pair of neutral Mg and Ti atoms in vacuum, lowest state found, referenced to the free atoms by scalar-relativistic r2SCAN (remark: not checked against measurements; r2SCAN's free Ti atom has a configuration that isn't the lowest in CCSD(T)) => two-body interaction energy at 2.4 Å separation -0.055 eV, two-body interaction energy at 2.6 Å separation -0.406 eV
pair of neutral Zn and Te atoms in vacuum, lowest state found, referenced to the free atoms by scalar-relativistic ωB97M-V (remark: not checked against measurements) => two-body interaction energy at 0.7 Å separation 737.3 eV, two-body interaction energy at 0.8 Å separation 450.4 eV, two-body interaction energy at 0.9 Å separation 273.8 eV, two-body interaction energy at 1 Å separation 167.1 eV, two-body interaction energy at 1.1 Å separation 103.6 eV, two-body interaction energy at 1.2 Å separation 65.44 eV
pair of neutral He and Hf atoms in vacuum, lowest state found, referenced to the free atoms by scalar-relativistic ωB97M-V (remark: not checked against measurements) => two-body interaction energy at 0.35 Å separation 657.0 eV, two-body interaction energy at 0.4 Å separation 464.3 eV, two-body interaction energy at 0.45 Å separation 335.0 eV, two-body interaction energy at 0.5 Å separation 245.7 eV
pair of neutral Kr and Pb atoms in vacuum, lowest state found, referenced to the free atoms by scalar-relativistic MP2 (remark: not checked against measurements) => two-body interaction energy at 0.5 Å separation 3503.7 eV, two-body interaction energy at 0.6 Å separation 1907.6 eV, two-body interaction energy at 0.7 Å separation 1123.2 eV, two-body interaction energy at 0.8 Å separation 686.5 eV, two-body interaction energy at 0.9 Å separation 426.6 eV, two-body interaction energy at 1 Å separation 271.2 eV
pair of neutral Li and Se atoms in vacuum, lowest state found, referenced to the free atoms by scalar-relativistic CCSD(T) (remark: not checked against measurements) => two-body interaction energy at 0.35 Å separation 602.8 eV, two-body interaction energy at 0.4 Å separation 443.3 eV, two-body interaction energy at 0.45 Å separation 331.7 eV, two-body interaction energy at 0.5 Å separation 249.4 eV, two-body interaction energy at 0.6 Å separation 142.7 eV, two-body interaction energy at 0.7 Å separation 84.60 eV
an isolated pair of neutral Xe and Pt atoms, lowest electronic state found, relative to the separate atoms by scalar-relativistic r2SCAN (remark: not checked against measurements; lacks spin-orbit coupling, which matters here) => two-body interaction energy at 1.2 Å separation 139.1 eV, two-body interaction energy at 1.3 Å separation 88.85 eV, two-body interaction energy at 1.4 Å separation 56.80 eV, two-body interaction energy at 1.5 Å separation 36.11 eV, two-body interaction energy at 1.6 Å separation 22.63 eV, two-body interaction energy at 1.8 Å separation 8.097 eV
pair of neutral H and Ir atoms in vacuum, lowest state found, referenced to the free atoms by scalar-relativistic Hartree-Fock (remark: not checked against measurements; lacks spin-orbit coupling, which matters here) => two-body interaction energy at 0.45 Å separation 181.7 eV, two-body interaction energy at 0.5 Å separation 132.9 eV, two-body interaction energy at 0.6 Å separation 73.09 eV, two-body interaction energy at 0.7 Å separation 41.23 eV, two-body interaction energy at 0.8 Å separation 23.41 eV, two-body interaction energy at 0.9 Å separation 13.04 eV
pair of neutral Br and Bi atoms in vacuum, lowest state found, referenced to the free atoms by scalar-relativistic ωB97M-V (remark: not checked against measurements) => two-body interaction energy at 0.35 Å separation 9938.9 eV, two-body interaction energy at 0.4 Å separation 6873.6 eV, two-body interaction energy at 0.45 Å separation 4845.5 eV, two-body interaction energy at 0.5 Å separation 3459.1 eV, two-body interaction energy at 0.6 Å separation 1880.9 eV, two-body interaction energy at 0.7 Å separation 1104.0 eV
pair of neutral La and Hg atoms in vacuum, lowest state found, referenced to the free atoms by scalar-relativistic PBE0 (remark: not checked against measurements) => two-body interaction energy at 0.9 Å separation 572.2 eV, two-body interaction energy at 1 Å separation 358.2 eV, two-body interaction energy at 1.1 Å separation 227.6 eV, two-body interaction energy at 1.2 Å separation 147.3 eV, two-body interaction energy at 1.3 Å separation 97.25 eV, two-body interaction energy at 1.4 Å separation 65.32 eV
an isolated pair of neutral He atoms, lowest electronic state found, relative to the separate atoms by scalar-relativistic MP2 (remark: the same calculation in r2SCAN missed its lab check on noble gases' repulsion below 80 eV) => two-body interaction energy at 0.7 Å separation 12.99 eV, two-body interaction energy at 0.8 Å separation 8.824 eV, two-body interaction energy at 0.9 Å separation 5.951 eV, two-body interaction energy at 1 Å separation 3.986 eV, two-body interaction energy at 1.1 Å separation 2.653 eV, two-body interaction energy at 1.2 Å separation 1.755 eV
pair of neutral Zr and Ta atoms in vacuum, lowest state found, referenced to the free atoms by scalar-relativistic PBE0 (remark: not checked against measurements; lacks spin-orbit coupling, which matters here) => two-body interaction energy at 1.1 Å separation 132.9 eV, two-body interaction energy at 1.2 Å separation 82.02 eV, two-body interaction energy at 1.3 Å separation 49.75 eV, two-body interaction energy at 1.4 Å separation 29.18 eV, two-body interaction energy at 1.5 Å separation 16.18 eV, two-body interaction energy at 1.6 Å separation 8.128 eV
pair of neutral Ca and Pb atoms in vacuum, lowest state found, referenced to the free atoms by scalar-relativistic PBE0 (remark: not checked against measurements; lacks spin-orbit coupling, which matters here) => two-body interaction energy at 1 Å separation 192.7 eV, two-body interaction energy at 1.1 Å separation 130.3 eV, two-body interaction energy at 1.2 Å separation 89.32 eV, two-body interaction energy at 1.3 Å separation 61.68 eV, two-body interaction energy at 1.4 Å separation 42.75 eV, two-body interaction energy at 1.5 Å separation 29.69 eV
an isolated pair of neutral Co and Hf atoms, lowest electronic state found, relative to the separate atoms by scalar-relativistic PBE0 (remark: not checked against measurements) => two-body interaction energy at 0.7 Å separation 677.3 eV, two-body interaction energy at 0.8 Å separation 372.5 eV, two-body interaction energy at 0.9 Å separation 211.0 eV
an isolated pair of neutral Ru and Lu atoms, lowest electronic state found, relative to the separate atoms by scalar-relativistic PBE0 (remark: not checked against measurements) => two-body interaction energy at 0.35 Å separation 10412.9 eV, two-body interaction energy at 0.4 Å separation 7113.8 eV, two-body interaction energy at 0.45 Å separation 4969.7 eV, two-body interaction energy at 0.5 Å separation 3481.3 eV, two-body interaction energy at 0.6 Å separation 1823.3 eV, two-body interaction energy at 0.7 Å separation 1028.3 eV
an isolated pair of neutral Te and Re atoms, lowest electronic state found, relative to the separate atoms by scalar-relativistic PBE0 (remark: not checked against measurements; lacks spin-orbit coupling, which matters here) => two-body interaction energy at 1.8 Å separation 7.590 eV, two-body interaction energy at 2 Å separation 0.897 eV, two-body interaction energy at 2.2 Å separation -1.915 eV, two-body interaction energy at 2.4 Å separation -2.738 eV
pair of neutral Mn and Cs atoms in vacuum, lowest state found, referenced to the free atoms by scalar-relativistic r2SCAN (remark: not checked against measurements) => two-body interaction energy at 0.3 Å separation 8506.2 eV, two-body interaction energy at 0.35 Å separation 5752.3 eV, two-body interaction energy at 0.4 Å separation 4041.1 eV, two-body interaction energy at 0.45 Å separation 2899.6 eV, two-body interaction energy at 0.5 Å separation 2079.3 eV, two-body interaction energy at 0.6 Å separation 1120.7 eV